Computed values

Compound & Symmetry & System & Method & Result \\
\hline
monoclinic TlCrP$_{2}$O$_{7}$ & P2$_{1}$/c & calculated at 600 K & r²SCAN+U & lattice thermal conductivity (a) 1.0 W/(m K); lattice thermal conductivity (b) 1.0 W/(m K); lattice thermal conductivity (c) 1.3 W/(m K) \\
orthorhombic KCuNpS$_{3}$ & Cmcm & calculated at 300 K & DFT (r2SCAN) & lattice thermal conductivity (a) 4.7 W/(m K); lattice thermal conductivity (b) 0.67 W/(m K); lattice thermal conductivity (c) 3.2 W/(m K) \\
rhombohedral BiFe$_{2}$InO$_{6}$ & R3 & calculated at 300 K & r²SCAN+U & lattice thermal conductivity 4.5 W/(m K); isotopically pure lattice thermal conductivity 4.5 W/(m K); lattice thermal conductivity in 100 nm grains 2.7 W/(m K); lattice thermal diffusivity 1.6 mm²/s; isochoric heat capacity 2.83 MJ/(m³ K); heat capacity weighted anharmonic linewidth percent of frequency 3.3 \\
monoclinic iron(II) iodide & C2/m & calculated at 300 K & r²SCAN+U+rVV10 & lattice thermal conductivity (a) 2.5 W/(m K); lattice thermal conductivity (b) 2.2 W/(m K); lattice thermal conductivity (c) 0.61 W/(m K) \\